hexagonal TiVC2 (titanium vanadium carbide) [P6_3/mmc] by SevenNet-l3i5 (machine-learned potential) => bulk modulus B 282 GPa
cubic NpB12 (neptunium boride) [Fm-3m], carbon substituting for boron (C_B), 8.33% C doping by PBEsol (remark: doubtful) => density of states N(E) averaged over approximately E_F ± 0.4 eV 0.386 states/eV per atom, cell spin magnetic moment 2.391 μ_B, highest spin magnetic moment among all atomic sites 2.140 μ_B
L12 AlPt3, silicon substituting for platinum (Si_Pt), 8.33% Si doping by OFR2 => density of states N(E) averaged over approximately E_F ± 0.4 eV 0.247 states/eV per atom
orthorhombic Li2FeAlO4 (lithium iron aluminum oxide) [Pmn2_1], sulfur substituting for oxygen (S_O) (site 2 of 3), 1/16 substitution by PBEsol+U => cell spin magnetic moment 20 μ_B, highest spin magnetic moment among all atomic sites 4.090 μ_B